Simulation summary

Q: What does HSE06 hybrid DFT give for Cs2LiMnH6 (P-3m1, #164) (remark: doubtful)?
A: The theoretical largest energy gap near the Fermi level is 2.667 eV.

Q: What does HSE06 hybrid DFT give for P at the O position (P(O)) (site 2 of 3) in thortveitite-type Sc2Ge2O7 (1 in 21)?
A: The theoretical largest energy gap near the Fermi level is 2.075 eV, the theoretical gap between the highest occupied and lowest unoccupied levels is 2.075 eV, the total spin magnetic moment of the cell is 1 Bohr magnetons and the largest single-site spin moment (m_max) is 0.393 Bohr magnetons.